| crystal | symmetry | functional | result |
|---|---|---|---|
| tetragonal Cu2YGaSe4 | I-42m | GGA-PBEsol | C44 4.78 GPa |
| HfRu2Ge | P4/mmm | GAM | C44 139.1 GPa; isotropic Poisson ratio (VRH) 0.243; polycrystalline longitudinal sound velocity 5.502 km s⁻¹; aggregate shear-wave velocity VS 3.204 km s⁻¹; elastic-constant Debye temperature TD 428.1 K |
| CsAg2RhF6 | R-3 | PET-MAD-S 1.6+D3(BJ) (machine-learned potential) | C44 10.21 GPa; isotropic Poisson ratio (VRH) 0.398; polycrystalline longitudinal sound velocity 3.107 km s⁻¹; aggregate shear-wave velocity VS 1.281 km s⁻¹; elastic-constant Debye temperature TD 166.4 K |
| cubic LiTiPdAl | F-43m | vdW-DF-cx | C44 111.2 GPa; isotropic Poisson ratio (VRH) 0.244; polycrystalline longitudinal sound velocity 6.385 km s⁻¹; aggregate shear-wave velocity VS 3.717 km s⁻¹; elastic-constant Debye temperature TD 504.8 K |
| tetragonal Cu2AlBSe4 | I-4 | PET-OMAD-S (machine-learned potential) | C44 46.37 GPa; isotropic Poisson ratio (VRH) 0.318; polycrystalline longitudinal sound velocity 4.887 km s⁻¹; aggregate shear-wave velocity VS 2.523 km s⁻¹; elastic-constant Debye temperature TD 315.9 K |
| rhombohedral ScZrP2 | R-3m | MACE-MPA-0 (machine-learned potential) | C44 102.3 GPa; isotropic Poisson ratio (VRH) 0.199; polycrystalline longitudinal sound velocity 6.983 km s⁻¹; aggregate shear-wave velocity VS 4.283 km s⁻¹; elastic-constant Debye temperature TD 533.8 K |
| trigonal CsCaSbCl6 | P312 | PET-OMat-S (machine-learned potential) | C44 4.74 GPa; isotropic Poisson ratio (VRH) 0.340; polycrystalline longitudinal sound velocity 2.647 km s⁻¹; aggregate shear-wave velocity VS 1.304 km s⁻¹; elastic-constant Debye temperature TD 129.8 K |
| tetragonal ordered Ti0.5Zr0.5Zn | P4/mmm | GGA-PBEsol | C44 92.06 GPa; isotropic Poisson ratio (VRH) 0.309 |
| trigonal GeZr4S3Se7 | P3m1 | rVV10 | C44 8.45 GPa; isotropic Poisson ratio (VRH) 0.265 |
| tetragonal ScAuAg2 | P4mm | SevenNet-0 (machine-learned potential) | C44 29.54 GPa; isotropic Poisson ratio (VRH) 0.401 |
| trigonal MnHfN2 | P3m1 | SevenNet-0 (machine-learned potential) | C44 45.94 GPa; isotropic Poisson ratio (VRH) 0.342; polycrystalline longitudinal sound velocity 5.311 km s⁻¹; aggregate shear-wave velocity VS 2.599 km s⁻¹; elastic-constant Debye temperature TD 377.2 K |
| trigonal GaAl3P3Sb | P3m1 | GFN1-xTB (tight binding) | C44 17.55 GPa; isotropic Poisson ratio (VRH) 0.332; Vickers hardness (empirical model) 4.005 GPa; polycrystalline longitudinal sound velocity 5.594 km s⁻¹; aggregate shear-wave velocity VS 2.804 km s⁻¹; elastic-constant Debye temperature TD 331.8 K |
| tetragonal La2Ir2GeSi | P4mm | PET-MAD-S 1.6 (machine-learned potential) | C44 36.26 GPa; isotropic Poisson ratio (VRH) 0.187; polycrystalline longitudinal sound velocity 3.431 km s⁻¹; aggregate shear-wave velocity VS 2.129 km s⁻¹; elastic-constant Debye temperature TD 249.0 K |
| tetragonal SrCaCd | P4/nmm | PET-MAD-S 1.6 (machine-learned potential) | C44 11.86 GPa; isotropic Poisson ratio (VRH) 0.329 |
| rhombohedral In4GaAs2P3 | R3m | GGA-PBEsol | C44 27.49 GPa; isotropic Poisson ratio (VRH) 0.291; Vickers hardness (empirical model) 4.649 GPa; polycrystalline longitudinal sound velocity 4.553 km s⁻¹; aggregate shear-wave velocity VS 2.471 km s⁻¹; elastic-constant Debye temperature TD 279.2 K |
| trigonal La2CN2O2 | P-3m1 | SevenNet-0 (machine-learned potential) | C44 8.51 GPa; isotropic Poisson ratio (VRH) 0.405 |